Simulation summary

| crystal | symmetry | system | theory | result |
|---|---|---|---|---|
| YB2 | C2/m | on the lattice of YC2 | DFT-HSE06 | average DOS within approximately ±0.2 eV of the Fermi level 0.248 states/eV per atom |
| Hf3Zr | P-6m2 | - | DFT-r2SCAN | average DOS within approximately ±0.2 eV of the Fermi level 0.705 states/eV per atom; average band velocity magnitude at E_F 3.908 10⁵ m/s; directionally averaged bare plasma frequency 3.978 eV; bare in-plane plasma frequency ω_p,ab 4.116 eV; Drude plasma frequency for light polarized along c 3.685 eV; directionally averaged resistivity–mean free path product 15.44 10⁻¹⁶ Ω m² |
| Ga3AlP2Sb2 | P3m1 | on the lattice of Ga3AlP2As2 | PBEsol+D3(BJ) | average DOS within approximately ±0.2 eV of the Fermi level 0.049 states/eV per atom |
| ordered BaSi0.5Ge0.5 | Amm2 | - | PBEsol+D3(BJ) | average DOS within approximately ±0.2 eV of the Fermi level 0.360 states/eV per atom |
| HfPtPdCu | I-4m2 | +0.8% biaxial strain in the (001) plane | DFT-r2SCAN | average DOS within approximately ±0.2 eV of the Fermi level 0.353 states/eV per atom; average band velocity magnitude at E_F 5.750 10⁵ m/s; E_strain 1.556 meV per atom; ⟨σ_∥⟩ (tension positive) 1.965 GPa |
| TiHfNiAu | P4mm | on the lattice of TiTaNiAu | DFT-PBEsol | average DOS within approximately ±0.2 eV of the Fermi level 0.623 states/eV per atom; average band velocity magnitude at E_F 3.438 10⁵ m/s; directionally averaged bare plasma frequency 4.065 eV; bare in-plane plasma frequency ω_p,ab 4.326 eV; Drude plasma frequency for light polarized along c 3.484 eV; directionally averaged resistivity–mean free path product 12.39 10⁻¹⁶ Ω m² |
| Sn2Si2CGe3 | Amm2 | at 2 GPa | MS-PBEl | average DOS within approximately ±0.2 eV of the Fermi level 0.121 states/eV per atom |
| Nb3VSi2C2 | P3m1 | on the lattice of Nb3VGa2C2 | DFT-HSE06 | average DOS within approximately ±0.2 eV of the Fermi level 0.463 states/eV per atom |
| CaIr3B | Pm-3m | - | DFT-HSE06 | average DOS within approximately ±0.2 eV of the Fermi level 0.315 states/eV per atom; Hill-averaged shear modulus G_H 131.9 GPa; modulus of elasticity (Hill average) 329.4 GPa; Hill-averaged Poisson ratio 0.249; longitudinal acoustic velocity (polycrystalline average) 5.228 km s⁻¹; v_t (polycrystal) 3.023 km s⁻¹ |
| Sc4PAsBi2 | P2/m | at 1.5 GPa | DFT (LDA) | average DOS within approximately ±0.2 eV of the Fermi level 0.293 states/eV per atom |
| TaPt | P4/nmm | - | DFT-r2SCAN | average DOS within approximately ±0.2 eV of the Fermi level 0.426 states/eV per atom; average band velocity magnitude at E_F 6.003 10⁵ m/s; directionally averaged bare plasma frequency 5.235 eV; bare in-plane plasma frequency ω_p,ab 5.726 eV; Drude plasma frequency for light polarized along c 4.081 eV; directionally averaged resistivity–mean free path product 12.27 10⁻¹⁶ Ω m² |
| Pd3Ag | Pm-3m | -2.25% biaxial strain in the (001) plane, other dimensions held | MVS | average DOS within approximately ±0.2 eV of the Fermi level 0.954 states/eV per atom |
| HfZrRu2Sb2 | P-4m2 | +1.2% uniaxial strain along [110] | DFT-PBEsol | average DOS within approximately ±0.2 eV of the Fermi level 1.312 states/eV per atom; E_strain 1.357 meV per atom; applied uniaxial stress (σ > 0 for tension) 1.776 GPa |
| Co2Al3 | I4/mmm | - | rSCAN | average DOS within approximately ±0.2 eV of the Fermi level 0.267 states/eV per atom; spin polarization around the Fermi energy 53.99 %; largest atomic spin magnetic moment 0.746 μB |
| BaAgGaGe2 | I-4m2 | - | DFT-PBEsol | average DOS within approximately ±0.2 eV of the Fermi level 0.292 states/eV per atom; directionally averaged bare plasma frequency 3.134 eV; bare in-plane plasma frequency ω_p,ab 3.174 eV; Drude plasma frequency for light polarized along c 3.052 eV; directionally averaged resistivity–mean free path product 33.86 10⁻¹⁶ Ω m²; basal-plane resistivity scaling figure of merit (ρ_0λ) 33.99 10⁻¹⁶ Ω m² |
| Ag2In2Se3S | Pm | +1% uniaxial strain along [010] | DFT-r2SCAN | average DOS within approximately ±0.2 eV of the Fermi level 0.039 states/eV per atom; E_strain 0.308 meV per atom; applied uniaxial stress (σ > 0 for tension) 0.372 GPa |